gas-phase reaction SbH2(SMe) → SbH2 + SMe by a collision-limit estimate on r²SCAN-D4//PBE0-D3(BJ) (remark: not checked against measurements) -> log10 of an upper bound on the high-pressure rate constant in s⁻¹ (200 °C) -6.8, log10 of an upper bound on the high-pressure rate constant in s⁻¹ (300 °C) -2.6, log10 of an upper bound on the high-pressure rate constant in s⁻¹ (400 °C) 0.4
monoclinic hafnium(IV) oxide (space group P2_1/c), point defect Ti_Hf, charge -2, spin 1, about C1 symmetry, nucleus: Ti with 7 O at 2.14 to 2.34 Å, part of the defect and with the most spin by PBEsol on HSE06 geometries (remark: transition-metal guests' couplings missed their lab check; much of the isotropic part may be the PAW potential's error; the orbital term is left out, and may be large) -> isotropic ⁴⁷Ti hyperfine coupling a 28.0 MHz
polar orthorhombic (Pca21) Hf0.25Zr0.75O2 with Ge on 3.12% of the cation sites, stress-free, one quasi-random Zr24Hf7GeO64 cell by r²SCAN (remark: not checked against measurements) -> mean optical permittivity 4.94
gaseous RhOBr2⁺, triplet, cation of: dibromooxorhodium by B2GP-PLYP-D3(BJ)//ωB97X-D3(BJ) -> electronic energy of the quintet relative to the triplet 1.88 eV